DFT results

At the r²SCAN level, B_La in hexagonal La2O3 (remark: the spin is unsure; this charge state isn't settled) shows an on-site magnetic moment of B in the +3 charge state, integrated over the PAW sphere of 0.00 Bohr magnetons and an on-site magnetic moment of B in the -1 charge state, integrated over the PAW sphere of 0.00 Bohr magnetons.